Calculated properties

According to DFT (PBEsol), V(Cl)⁰ in RbLi2YCl6 (R-3) (calculated in a cell of 40 atoms) has a total magnetization of the cell of 1 Bohr magnetons and a maximum atom-resolved spin moment of 0.135 Bohr magnetons.
At the hybrid DFT (HSE06) level, Hf substituting for Zr (next to 4 Au, 4 In and 4 Zr) in Zr3Au2In (P4/mmm) (1 in 12) shows a substitutional energy of 0.23 eV.
At the DFT (r2SCAN) level, Se(S) (6-fold site) in Ta3S4 (P6_3/m) (on 1 of 16 sublattice sites) shows a substitutional energy of 0.86 eV.
At the vdW-DF level, Sb substituting for In in AgInTe2 (I-42d) (1 in 10) (remark: doubtful: it includes the strain energy of another functional's geometry) shows a substitutional energy of 1.26 eV.